A C atom (bonded to 3 H and Si; one of 3 alike) of intact adsorbed SiMe3(OEt) on hydroxylated monoclinic ZrO2(-111), with 4.5 bridging OH per nm² (coverage 0.75 per nm²) was studied in PBEsol ΔSCF on r²SCAN+rVV10 geometries (remark: its lab check passed, but had no case like this; a bond of the surface opens), where its C 1s BE (vs. E_vac of the adsorbate-free surface, one-point calibration to experiment) equals 289.52 eV. Within r²SCAN ΔSCF on r²SCAN+rVV10 geometries, a C atom (in C2H8N, which has no bond to the surface; bonded to 3 H and N; one of 2 alike) of reacted HNMe2 (turned into C2H8N (with H from the slab, with no bond to the surface)) on hydroxylated anatase TiO2(001) at a terminal OH coverage of 4.7 nm⁻² (coverage 0.78 per nm²) (remark: the real surface's full reconstruction is left out; other products may be lower) is found to have a C 1s BE (vs. E_vac of the adsorbate-free surface, one-point calibration to experiment) of 292.46 eV. Within r²SCAN ΔSCF on r²SCAN+rVV10 geometries, a C atom (in C9H17N2Zr; bonded to 3 H and N; one of 4 alike) of the adsorbed product of the step ZrCp(NMe2)3 → Zr(C5H5)(NMe2)2* + NMe2* on clean (100) surface of TiN (coverage 0.86 per nm²) (remark: its lab check passed, but had no case like this; the program warned about the relaxation's electronic state; the product may have lower forms; the hole is probably overscreened in this small cell) is found to have a BE(C 1s) relative to the Fermi edge with single-line experimental calibration of 286.47 eV. A C atom (bonded to 3 H and C) of intact adsorbed EtCOOH on monoclinic HfO2(-111) fluorinated to 18.3 F atoms/nm² (coverage 0.76 per nm²) was studied in r²SCAN ΔSCF on r²SCAN+rVV10 geometries (remark: its lab check passed, but had no case like this; the surface is metastable, as it has a lower form; a bond of the surface opens), where its C 1s BE (vs. E_vac of the adsorbate-free surface, one-point calibration to experiment) equals 290.99 eV. A C atom (in C4H10NSi; bonded to 3 H and N; one of 2 alike) of reacted SiMe2(NMe2)2 (split into C4H10NSi (on Ti), 2 × H (on Ti) and C2H6N (on Ti)) on bare (0001)-oriented titanium surface (coverage 0.84 per nm²) was studied in PBEsol ΔSCF on r²SCAN+rVV10 geometries (remark: its lab check passed, but had no case like this; other products may be lower; the hole is probably overscreened in this small cell; a charge-transfer final state, so the main line may lie higher), where its BE(C 1s) relative to the Fermi edge with single-line experimental calibration equals 286.04 eV. A C atom (in a molecule with no bond to the surface; bonded to 2 N) of intact adsorbed 1,3-dimethylimidazol-2-ylidene on SiO2(101) (α-cristobalite, OSiMe3: 2.4 nm⁻², OH: 2.4 nm⁻²) (coverage 0.61 per nm²) was studied in PBEsol ΔSCF on r²SCAN+rVV10 geometries (remark: its lab check passed, but had no case like this; one of several forms of this termination), where its C 1s BE (vs. E_vac of the adsorbate-free surface, one-point calibration to experiment) equals 290.36 eV. A C atom (bonded to 3 H and C) of intact adsorbed RuCpEt(CO)2 on bare (111)-oriented copper surface (coverage 1.14 per nm²) was studied in r²SCAN ΔSCF on r²SCAN+rVV10 geometries (remark: its lab check passed, but had no case like this), where its BE(C 1s) relative to the Fermi edge with single-line experimental calibration equals 284.35 eV. Within r²SCAN ΔSCF on r²SCAN+rVV10 geometries, a C atom (in C2H6Al; bonded to 3 H and Al) of reacted AlHMe2 (split into C2H6Al (on Si and Ti) and H (on Si and Ti)) on clean C54-TiSi2(001) (coverage 0.64 per nm²) (remark: its lab check passed, but had no case like this; the thin slab distorts; the surface is metastable, as it has a lower form; other products may be lower) is found to have a BE(C 1s) relative to the Fermi edge with single-line experimental calibration of 284.15 eV. A C atom (in C5H5Mg; bonded to H, 2 C and Mg; one of 5 alike) of reacted MgCp2 (turned into C10H10ClMg (with Cl from the slab, on Cl and Si)) on Si0.5Ge0.5(100)-(2×1), with one Cl on each dimer atom (coverage 0.82 per nm²) was studied in PBEsol ΔSCF on r²SCAN+rVV10 geometries (remark: its lab check passed, but had no case like this; one random arrangement of the alloy; other products may be lower), where its C 1s BE (vs. E_vac of the adsorbate-free surface, one-point calibration to experiment) equals 289.42 eV. A C atom (in CO; bonded to O, and to 3 W of the surface) of reacted COS (split into CO (on W) and S (on W)) on bare (110)-oriented tungsten surface (coverage 0.88 per nm²) was studied in RPBE ΔSCF on r²SCAN+rVV10 geometries (remark: its lab check passed, but had no case like this; other products may be lower), where its BE(C 1s) relative to the Fermi edge with single-line experimental calibration equals 284.62 eV. Within PBEsol ΔSCF on r²SCAN+rVV10 geometries, a C atom (bonded to 3 H and C; one of 2 alike) of intact adsorbed HNEt2 on bare Ir(111) (coverage 0.98 per nm²) (remark: its lab check passed, but had no case like this) is found to have a BE(C 1s) relative to the Fermi edge with single-line experimental calibration of 284.41 eV. A C atom (in C2H6N; bonded to 3 H and N; C-N 1.46 Å) of reacted SiH(NMe2)3 (split into C4H12N2Si (on Ga and O), H (on Ga) and C2H6N (on Ga)) on bare (010) β-Ga2O3 (coverage 0.73 per nm²) was studied in PBEsol ΔSCF on r²SCAN+rVV10 geometries (remark: its lab check passed, but had no case like this; the surface is metastable, as it has a lower form; other products may be lower), where its C 1s BE (vs. E_vac of the adsorbate-free surface, one-point calibration to experiment) equals 290.53 eV. A C atom (bonded to H, C and S, and to Ta of the surface; one of 2 alike) of intact adsorbed thiophene on distorted, bare (100) slab of cubic TaN (coverage 0.65 per nm²) was studied in RPBE ΔSCF on r²SCAN+rVV10 geometries (remark: its lab check passed, but had no case like this; the thin slab distorts; the surface is metastable, as it has a lower form; the slab is probably too thin, so it may be 0.4 eV off), where its BE(C 1s) relative to the Fermi edge with single-line experimental calibration equals 284.62 eV. A C atom (in a molecule with no bond to the surface; bonded to 3 H and C) of intact adsorbed SiMe3(OEt) on α-Al2O3 (0001) (hydroxylated, bridging OH: 15.3 nm⁻²) (coverage 0.73 per nm²) was studied in PBEsol ΔSCF on r²SCAN+rVV10 geometries (remark: its lab check passed, but had no case like this), where its C 1s BE (vs. E_vac of the adsorbate-free surface, one-point calibration to experiment) equals 289.67 eV. A C atom (in C2H6In; bonded to 3 H and In; one of 2 alike) of the adsorbed product of the step S-H* + InMe3 → S-InMe2* + CH4 on germanium (100) surface (2×1) whose dimers each carry one hydrogen atom and one SH group, with all the groups on the same side of the row (coverage 0.78 per nm²) was studied in PBEsol ΔSCF on r²SCAN+rVV10 geometries (remark: its lab check passed, but had no case like this; the product may have lower forms), where its C 1s BE (vs. E_vac of the adsorbate-free surface, one-point calibration to experiment) equals 288.64 eV. Within RPBE ΔSCF on r²SCAN+rVV10 geometries, a C atom (in C12H9Co2O6; bonded to O and Co, and to 3 Ru of the surface; one of 2 alike) of reacted dicobalt hexacarbonyl tert-butylacetylene (split into C12H9Co2O6 (on O and Ru) and H (on Ru)) on Ru(0001), with a quarter layer of O in hcp hollows (2×2) (coverage 0.57 per nm²) (remark: its lab check passed, but had no case like this; other products may be lower) is found to have a BE(C 1s) relative to the Fermi edge with single-line experimental calibration of 285.31 eV. Within r²SCAN ΔSCF on r²SCAN+rVV10 geometries, a C atom (bonded to 2 H, C and Ga; one of 2 alike) of intact adsorbed GaEt3 on bare β-Si3N4(0001) (coverage 0.67 per nm²) (remark: its lab check passed, but had no case like this; the surface is metastable, as it has a lower form; partly dissociated, with a bond stretched by over 18%; at best metastable, as a reacted form is lower) is found to have a C 1s BE (vs. E_vac of the adsorbate-free surface, one-point calibration to experiment) of 289.85 eV. Within PBEsol ΔSCF on r²SCAN+rVV10 geometries, a C atom (in a molecule with no bond to the surface; bonded to N and 2 C; C-N 1.36 Å, C-C 1.39 to 1.41 Å) of intact adsorbed benzotriazole on Si(100)-(2×1), with one OH and one H on each dimer, and every OH on the same side of the row (coverage 0.85 per nm²) (remark: its lab check passed, but had no case like this; the surface is metastable, as it has a lower form) is found to have a C 1s BE (vs. E_vac of the adsorbate-free surface, one-point calibration to experiment) of 291.27 eV. A C atom (bonded to 3 H and C; C-C 1.53 Å) of intact adsorbed acetylacetone (enol) on hydroxylated wurtzite ZnO(0001) (5.6 bridging OH/nm²) (coverage 0.92 per nm²) was studied in r²SCAN ΔSCF on r²SCAN+rVV10 geometries (remark: the slab has an unscreened polarization field; the slab's own field lowers the top's lines by roughly 0.2 eV against the substrate's; at best metastable, as a reacted form is lower; a bond of the surface opens), where its C 1s BE (vs. E_vac of the adsorbate-free surface, one-point calibration to experiment) equals 288.08 eV. Within r²SCAN ΔSCF on r²SCAN+rVV10 geometries, a C atom (bonded to H and 2 C, and to Ru of the surface; one of 2 alike) of intact adsorbed RuCp2 on clean (110) surface of RuAl (coverage 1.00 per nm²) (remark: its lab check passed, but had no case like this; partly dissociated, with a bond stretched by over 18%; at best metastable, as a reacted form is lower) is found to have a BE(C 1s) relative to the Fermi edge with single-line experimental calibration of 283.88 eV. A C atom (bonded to 2 F, and to 2 Mo of the surface) of intact adsorbed CF2 on Mo(110) with half a monolayer of O adsorbed at three-fold hollows in a (2×1) pattern (coverage 0.89 per nm²) was studied in r²SCAN ΔSCF on r²SCAN+rVV10 geometries (remark: its lab check passed, but had no case like this), where its BE(C 1s) relative to the Fermi edge with single-line experimental calibration equals 286.01 eV. Within PBEsol ΔSCF on r²SCAN+rVV10 geometries, a C atom (in C6H19N3OTa; bonded to 3 H and N; one of 6 alike) of the adsorbed product of the step O-Ta(NMe2)4* + H2O → O-Ta(NMe2)3(OH)* + HNMe2 (earlier: Ta(NMe2)5 binds at O-H and loses NMe2 as HNMe2) on InGaZnO4 (amorphous, 6.9 surface OH per nm²) (coverage 0.86 per nm²) (remark: its lab check passed, but had no case like this; one small patch, and a learned potential made the glass; the surface is metastable, as it has a lower form; the product may have lower forms) is found to have a C 1s BE (vs. E_vac of the adsorbate-free surface, one-point calibration to experiment) of 290.07 eV. A C atom (bonded to 3 H and Si; one of 2 alike) of intact adsorbed SiMe2(NMe2)2 on clean (0001) surface of hexagonal La2O3 (coverage 0.83 per nm²) was studied in r²SCAN ΔSCF on r²SCAN+rVV10 geometries (remark: its lab check passed, but had no case like this; a little less sure, as it converged slowly), where its C 1s BE (vs. E_vac of the adsorbate-free surface, one-point calibration to experiment) equals 288.17 eV. Within PBEsol ΔSCF on r²SCAN+rVV10 geometries, a C atom (bonded to H and 2 C, and to Co of the surface; one of 2 alike) of intact adsorbed RuCp2 on bare (0001)-oriented cobalt surface (coverage 1.19 per nm²) (remark: its lab check passed, but had no case like this; partly dissociated, with a bond stretched by over 18%; at best metastable, as a reacted form is lower) is found to have a BE(C 1s) relative to the Fermi edge with single-line experimental calibration of 283.98 eV.